DFT results

We ran optB88-vdW//rev-vdW-DF2 on the surface reaction Zn(C2H5)2F_ads → Zn(C2H5)F_ads + C2H5_ads over Ru(0001) (remark: the same calculation in rev-vdW-DF2 missed its lab check) and found that its activation barrier from the adsorbed reactant is 0.01 eV.
We ran RPBE//rev-vdW-DF2 on cyclo[C(CCH)CHCHCHCH]* → cyclo[C(C)CHCHCHCH]* + CH* on the Mo(110) surface and found that its activation barrier from the adsorbed reactant is 1.15 eV.